Simulation summary

Task: estimate the rev-vdW-DF2//r²SCAN+rVV10 result for the reaction Si-H* + SiH2I2 → Si-SiH2I* + HI on 2×1-reconstructed Si(100) with both atoms of each dimer terminated by one H apiece (1.18 nm² cell) (remark: r2SCAN+rVV10 missed its lab check on barriers; other bonds change too; the saddle may be that of another motion).
Answer: activation energy from the adsorbed state 1.46 eV, transition-state energy referenced to the reactants at infinite separation 1.08 eV and largest on-path barrier, referenced to a local minimum along the path 1.63 eV

Task: estimate the rev-vdW-DF2//r²SCAN+rVV10 result for the etch step (*O)3Si(NH2) + H2O(g) → (*O)2Si(NH2)(OH) + *OH (H2O breaking the Si-O back bond) on α-cristobalite SiO2(101) with 4.9 single silanols per nm² (1.63 nm² cell) (remark: r2SCAN+rVV10 missed its lab check on barriers).
Answer: activation barrier relative to the adsorbed reactants 1.53 eV, ΔE‡ measured from the separated reactants 1.00 eV and activation energy of the reverse reaction 0.39 eV